{"compound": "Na3ScCl6", "space_group": "#146", "method": "DFT-r2SCAN", "remark": "doubtful", "electron effective mass m* [mₑ]": 6.65}